{"formula": "Mn₄GeS₈", "sg": "R3̄m", "case": "neutral Mn-site vacancy (site 1 of 2), 26-atom simulation cell, with respect to the elemental phases", "xc": "HSE06", "remark": "doubtful: it includes the strain energy of another functional's geometry", "ΔEf [eV]": 1.98}
{"formula": "HfTa₅C₆", "sg": "C2/m", "case": "neutral C-site vacancy (site 1 of 2), 36-atom simulation cell, with respect to the elemental phases", "xc": "r²SCAN", "remark": "doubtful", "ΔEf [eV]": 0.92}
{"formula": "BaInP", "sg": "P4/nmm", "case": "neutral In-site vacancy, 24-atom simulation cell, with respect to the elemental phases", "xc": "MACE-MPA-0 (machine-learned potential)", "ΔEf [eV]": 1.46}
{"formula": "SrZnBiSb", "sg": "C2/m", "case": "neutral Sb-on-Bi antisite, 32-atom cell, from the pure elements", "xc": "r²SCAN+SOC", "remark": "doubtful: it includes the strain energy of another functional's geometry", "ΔEf [eV]": -0.18}
{"formula": "HfPtGa₆", "sg": "R3̄m", "case": "neutral native Hf interstitial, 32-atom simulation cell, with respect to the elemental phases", "xc": "r²SCAN", "ΔEf [eV]": -0.17}
{"formula": "Li₂HfBr₆", "sg": "P3̄1m", "case": "neutral F interstitial, 27-atom simulation cell, with respect to the elemental phases", "xc": "HSE06+D3(BJ)", "remark": "doubtful: it includes the strain energy of another functional's geometry", "ΔEf [eV]": -1.10}
{"formula": "Ta2NbMoB4", "sg": "Amm2", "case": "neutral He interstitial, 24-atom cell, from the pure elements", "xc": "LDA", "remark": "doubtful: it includes the strain energy of another functional's geometry", "ΔEf [eV]": 5.26}
{"formula": "BaRh₂Si₉", "sg": "P1̄", "case": "neutral Rh-site vacancy (site 2 of 2), 48-atom simulation cell, with respect to the elemental phases", "xc": "optB88-vdW", "remark": "doubtful: it includes the strain energy of another functional's geometry", "ΔEf [eV]": 4.12}
{"formula": "YScIn₂N₄", "sg": "Cmmm", "case": "neutral O interstitial, 32-atom simulation cell, with respect to the elemental phases", "xc": "r²SCAN", "ΔEf [eV]": 0.22}
{"formula": "Cs₂CaCd₂Te₄", "sg": "C2/m", "case": "neutral Te-site vacancy (3-fold site), 36-atom simulation cell, with respect to the elemental phases", "xc": "PET-MAD-S 1.6 (machine-learned potential)", "ΔEf [eV]": 2.60}
{"formula": "Ba₅LaO₆", "sg": "C2/m", "case": "neutral Ba-site vacancy (site 3 of 3), 36-atom simulation cell, with respect to the elemental phases", "xc": "r²SCAN", "ΔEf [eV]": 1.15}
{"formula": "SrPb3Te4", "sg": "Cmmm", "case": "neutral Te vacancy (next to 5 Pb and 1 Sr), 32-atom cell, from the pure elements", "xc": "AM05", "remark": "doubtful: it includes the strain energy of another functional's geometry", "ΔEf [eV]": 2.40}
{"formula": "K2SrSnBr6", "sg": "R3", "case": "neutral Br vacancy (site 1 of 2), 30-atom cell, from the pure elements", "xc": "HSE06", "ΔEf [eV]": 3.27}
{"formula": "Zr₂Cu₂GeSiP₂", "sg": "P4̄m2", "case": "neutral native Zr interstitial, 32-atom simulation cell, with respect to the elemental phases", "xc": "r²SCAN+SOC", "remark": "doubtful: it includes the strain energy of another functional's geometry", "ΔEf [eV]": 4.98}
{"formula": "MgTiCu4", "sg": "P4/mmm", "case": "neutral Ti vacancy, 24-atom cell, from the pure elements", "xc": "PBEsol", "ΔEf [eV]": 2.17}
{"formula": "Ba₂S", "sg": "P4/nmm", "case": "neutral native Ba interstitial, supercell size: 24 atoms, chemical potential limit: S-rich", "xc": "r²SCAN", "ΔEf [eV]": 4.13}
{"formula": "Ba₂Sr₃In₅Sn", "sg": "P6̄m2", "case": "neutral In-on-Sr antisite (5-fold site), 33-atom simulation cell, with respect to the elemental phases", "xc": "r²SCAN+SOC", "remark": "doubtful: it includes the strain energy of another functional's geometry", "ΔEf [eV]": 1.47}
{"formula": "Ba8RhPtAg2", "sg": "P2/m", "case": "neutral Ba vacancy (next to 2 Ag and 1 Rh), 24-atom cell, from the pure elements", "xc": "PBEsol", "ΔEf [eV]": 1.71}
{"formula": "PbCdSn₂Te₄", "sg": "P2/m", "case": "neutral Cd-on-Pb antisite, 32-atom simulation cell, with respect to the elemental phases", "xc": "rev-vdW-DF2", "remark": "doubtful: it includes the strain energy of another functional's geometry", "ΔEf [eV]": 0.24}
{"formula": "Zr3PdNiCuAl3", "sg": "P-6", "case": "neutral Al vacancy, 27-atom cell, from the pure elements", "xc": "PET-OMat-S (machine-learned potential)", "ΔEf [eV]": 2.63}
{"formula": "Sc₅GaN₆", "sg": "C2/m", "case": "neutral Sc-site vacancy (site 3 of 3), 36-atom simulation cell, with respect to the elemental phases", "xc": "PBEsol", "ΔEf [eV]": 9.18}
{"formula": "Ag2PdO2", "sg": "C2/m", "case": "neutral O vacancy, 35-atom cell, from the pure elements", "xc": "LDA", "remark": "doubtful: it includes the strain energy of another functional's geometry", "ΔEf [eV]": 2.29}
{"formula": "Pd₂Ag₇", "sg": "P6̄2m", "case": "neutral Ag-site vacancy (13-fold site), supercell size: 27 atoms, chemical potential limit: Ag-rich", "xc": "HSE06", "remark": "doubtful: it includes the strain energy of another functional's geometry", "ΔEf [eV]": 1.15}
{"formula": "CdZnS₂", "sg": "F4̄3m", "case": "neutral S-site vacancy (next to 4 Cd), 32-atom simulation cell, with respect to the elemental phases", "xc": "AM05", "remark": "doubtful: it includes the strain energy of another functional's geometry", "ΔEf [eV]": 2.02}